DFT results

beta-silicon nitride [P63/m], oxygen–vacancy complex (O_i–v_Si), charge -3, spin 1/2, about Cs symmetry, nucleus: N with 2 Si at 1.61 to 1.62 Å, 2.71 Å from the atom with the most spin, mean of 2 alike by PBEsol on HSE06 geometries => ¹⁴N isotropic hyperfine coupling constant 2.88 MHz, ¹⁴N dipolar HFCC A_dip (A∥ = A_iso + 2A_dip) 1.59 MHz, ¹⁴N nuclear quadrupole coupling constant 0.86 MHz, Voronoi atomic spin population ρ 0.030 electrons
AlN (aluminum nitride), substitutional carbon on the nitrogen site, charge +1, spin 1, about C1 symmetry, nucleus: N with 4 Al at 1.87 to 1.91 Å, 3.09 Å from the atom with the most spin, mean of 3 alike by DD-PBE0 on HSE06 geometries => ¹⁴N isotropic hyperfine coupling constant 2.05 MHz, ¹⁴N dipolar HFCC A_dip (A∥ = A_iso + 2A_dip) 1.90 MHz, ¹⁴N nuclear quadrupole coupling constant 0.46 MHz, Voronoi atomic spin population ρ 0.065 electrons
GaN (gallium nitride), substitutional lithium on the gallium site, charge 0, spin 1, about Cs symmetry, nucleus: N with 3 Ga at 1.89 to 1.91 Å and 1 Li at 1.91 Å, 3.4 Å from the atom with the most spin, mean of 2 alike by r2SCAN on HSE06 geometries (remark: in a test radical the isotropic part was over 25% off the all-electron value) => ¹⁴N isotropic hyperfine coupling constant 3.69 MHz, ¹⁴N dipolar HFCC A_dip (A∥ = A_iso + 2A_dip) 1.94 MHz
Si2N2O [Cmc21], Fe on Si's site, charge -2, spin 2, about C1 symmetry, nucleus: N with 2 Si at 1.64 Å and 1 Fe at 1.98 Å, 1.98 Å from the atom with the most spin, mean of 2 alike by HSE06 hybrid DFT => ¹⁴N isotropic hyperfine coupling constant 2.63 MHz, ¹⁴N dipolar HFCC A_dip (A∥ = A_iso + 2A_dip) 0.55 MHz, ¹⁴N nuclear quadrupole coupling constant 1.23 MHz, quadrupole asymmetry parameter 0.82, Voronoi atomic spin population ρ 0.062 electrons, site-projected net spin of s character (PAW sphere) 0.003 electrons